First-principles data

| compound | symmetry | system | theory | remark | result |
|---|---|---|---|---|---|
| monoclinic hafnium oxide | #14 | carbon-nitrogen pair (C_O–N_O), charge +1, at a 3-fold site of O, C1 symmetry | HSE06 at r2SCAN's lattice | - | C–N bond length at the defect 1.285 angstrom |
| amorphous Al2O3 with 7.2 OH per nm² | - | C atom (bonded to N and 3 C) of intact adsorbed tBuNH2, coverage 0.90 per nm² | r2SCAN+rVV10 | one small patch, and a learned potential made the glass; the surface is metastable, as it has a lower form | C–N bond length 1.50 angstrom; lower end of the C–C bond-length range 1.52 angstrom; longest C–C bond length 1.53 angstrom; vertical distance above the highest heavy atom of the adsorbate-free surface 1.0 angstrom |